{"formula": "Hf2TiInB", "sg": "P4/mmm", "xc": "r2SCAN", "abs. cross section per particle volume (small sphere in water, 400–700 nm) [μm²/μm³]": 8.4, "abs. cross section per particle volume (small sphere in water, 700–1350 nm) [μm²/μm³]": 3.6}
{"formula": "AlZn₄Ag₃Ca₂", "sg": "P4̄m2, tetragonal", "xc": "r2SCAN", "abs. cross section per particle volume (small sphere in water, 400–700 nm) [μm²/μm³]": 27, "abs. cross section per particle volume (small sphere in water, 700–1350 nm) [μm²/μm³]": 2.5}
{"formula": "AlZn₂Pd₃", "sg": "P3̄m1, trigonal", "xc": "r2SCAN", "abs. cross section per particle volume (small sphere in water, 400–700 nm) [μm²/μm³]": 37, "abs. cross section per particle volume (small sphere in water, 700–1350 nm) [μm²/μm³]": 1.7}
{"formula": "Al₆TiHf", "sg": "P4/mmm, tetragonal", "xc": "r2SCAN", "abs. cross section per particle volume (small sphere in water, 400–700 nm) [μm²/μm³]": 14, "abs. cross section per particle volume (small sphere in water, 700–1350 nm) [μm²/μm³]": 6.8}
{"formula": "Zn₃Mg₄", "sg": "P6/mmm, hexagonal", "xc": "r2SCAN", "abs. cross section per particle volume (small sphere in water, 400–700 nm) [μm²/μm³]": 6.1, "abs. cross section per particle volume (small sphere in water, 700–1350 nm) [μm²/μm³]": 1.7}
{"formula": "Hf₃SiN", "sg": "Cmcm, orthorhombic", "xc": "r2SCAN", "abs. cross section per particle volume (small sphere in water, 400–700 nm) [μm²/μm³]": 16, "abs. cross section per particle volume (small sphere in water, 700–1350 nm) [μm²/μm³]": 6.0}
{"formula": "Pt₄Ca₂GeSi₃", "sg": "P4̄m2, tetragonal", "xc": "r2SCAN", "abs. cross section per particle volume (small sphere in water, 400–700 nm) [μm²/μm³]": 29, "abs. cross section per particle volume (small sphere in water, 700–1350 nm) [μm²/μm³]": 4.5}
{"formula": "ZnAuTi", "sg": "P6₃/mmc, hexagonal", "xc": "r2SCAN", "abs. cross section per particle volume (small sphere in water, 400–700 nm) [μm²/μm³]": 19, "abs. cross section per particle volume (small sphere in water, 700–1350 nm) [μm²/μm³]": 3.9}
{"formula": "MnW₃B₄", "sg": "Pmm2, orthorhombic", "xc": "r2SCAN", "abs. cross section per particle volume (small sphere in water, 400–700 nm) [μm²/μm³]": 14, "abs. cross section per particle volume (small sphere in water, 700–1350 nm) [μm²/μm³]": 4.3}
{"formula": "RhLiH₃", "sg": "Pm3̄m, cubic", "xc": "r2SCAN", "abs. cross section per particle volume (small sphere in water, 400–700 nm) [μm²/μm³]": 43, "abs. cross section per particle volume (small sphere in water, 700–1350 nm) [μm²/μm³]": 7.0}
{"formula": "Cu₆Sr₂P₅", "sg": "I4/mmm, tetragonal", "xc": "r2SCAN", "abs. cross section per particle volume (small sphere in water, 400–700 nm) [μm²/μm³]": 11, "abs. cross section per particle volume (small sphere in water, 700–1350 nm) [μm²/μm³]": 7.4}
{"formula": "CsCl-type HgCa", "sg": "Pm3̄m, cubic", "xc": "r2SCAN", "abs. cross section per particle volume (small sphere in water, 400–700 nm) [μm²/μm³]": 41, "abs. cross section per particle volume (small sphere in water, 700–1350 nm) [μm²/μm³]": 4.3}
{"formula": "InCa₂Ge₂", "sg": "P4/mbm, tetragonal", "xc": "r2SCAN", "abs. cross section per particle volume (small sphere in water, 400–700 nm) [μm²/μm³]": 15, "abs. cross section per particle volume (small sphere in water, 700–1350 nm) [μm²/μm³]": 6.8}
{"formula": "Zr3NiRh2Ga3", "sg": "P-62m", "xc": "r2SCAN", "abs. cross section per particle volume (small sphere in water, 400–700 nm) [μm²/μm³]": 11, "abs. cross section per particle volume (small sphere in water, 700–1350 nm) [μm²/μm³]": 4.0}
{"formula": "Al₄AgPtY₂", "sg": "Amm2, orthorhombic", "xc": "r2SCAN", "abs. cross section per particle volume (small sphere in water, 400–700 nm) [μm²/μm³]": 15, "abs. cross section per particle volume (small sphere in water, 700–1350 nm) [μm²/μm³]": 4.3}
{"formula": "Al₉Ni₂La", "sg": "P6/mmm, hexagonal", "xc": "r2SCAN", "abs. cross section per particle volume (small sphere in water, 400–700 nm) [μm²/μm³]": 12, "abs. cross section per particle volume (small sphere in water, 700–1350 nm) [μm²/μm³]": 3.9}
{"formula": "La4Y3ScTe8", "sg": "R-3m", "xc": "r²SCAN+rVV10", "abs. cross section per particle volume (small sphere in water, 400–700 nm) [μm²/μm³]": 21, "abs. cross section per particle volume (small sphere in water, 700–1350 nm) [μm²/μm³]": 21}
{"formula": "Pt₃IrY₂Ge₄", "sg": "P4̄m2, tetragonal", "xc": "r2SCAN", "abs. cross section per particle volume (small sphere in water, 400–700 nm) [μm²/μm³]": 18, "abs. cross section per particle volume (small sphere in water, 700–1350 nm) [μm²/μm³]": 6.0}
{"formula": "Ca3Cu8Ag", "sg": "R3m", "xc": "r2SCAN", "abs. cross section per particle volume (small sphere in water, 400–700 nm) [μm²/μm³]": 29, "abs. cross section per particle volume (small sphere in water, 700–1350 nm) [μm²/μm³]": 3.6}
{"formula": "PdNiTi₄", "sg": "P4/mmm, tetragonal", "xc": "r2SCAN", "abs. cross section per particle volume (small sphere in water, 400–700 nm) [μm²/μm³]": 15, "abs. cross section per particle volume (small sphere in water, 700–1350 nm) [μm²/μm³]": 3.9}
{"formula": "Rh₉Y₂Sr", "sg": "R3̄m, rhombohedral", "xc": "r2SCAN", "abs. cross section per particle volume (small sphere in water, 400–700 nm) [μm²/μm³]": 13, "abs. cross section per particle volume (small sphere in water, 700–1350 nm) [μm²/μm³]": 3.3}
{"formula": "Sn₃Sr₇N₂", "sg": "Cmmm, orthorhombic", "xc": "r2SCAN", "abs. cross section per particle volume (small sphere in water, 400–700 nm) [μm²/μm³]": 13, "abs. cross section per particle volume (small sphere in water, 700–1350 nm) [μm²/μm³]": 4.1}
{"formula": "Tb₅Si₃C", "sg": "P6₃/mcm, hexagonal", "xc": "r2SCAN", "abs. cross section per particle volume (small sphere in water, 400–700 nm) [μm²/μm³]": 16, "abs. cross section per particle volume (small sphere in water, 700–1350 nm) [μm²/μm³]": 6.6}
{"formula": "Sn₃Rh₄YSr₂", "sg": "P4̄m2, tetragonal", "xc": "r2SCAN", "abs. cross section per particle volume (small sphere in water, 400–700 nm) [μm²/μm³]": 18, "abs. cross section per particle volume (small sphere in water, 700–1350 nm) [μm²/μm³]": 6.6}